Compound  Symmetry  Functional  Remark  Net magnetic moment [μB per atom]
CaSiTeO6  P6322  r2SCAN  -  0.00
Sc27GeN24  P4mm  r2SCAN  -  0.00
Ta4PtC3 (tantalum platinum carbide)  P63/mmc  r2SCAN  -  0.00
La5Ni2PtGa2Si3BrF  P-3m1  r2SCAN+rVV10  -  0.00
Ti11Ta9Ge6C16Sb2  R-3m  PBEsol  -  0.00
Ba2IrPtSi2 (barium iridium platinum silicide)  Cmc21  r2SCAN  -  0.00
Nb2Se (niobium selenide)  P4/nmm  vdW-DF-cx  -  0.00
NaCa3Zr4N8 (sodium calcium zirconium nitride)  R-3m  r2SCAN  the magnetic order is undecided  0.05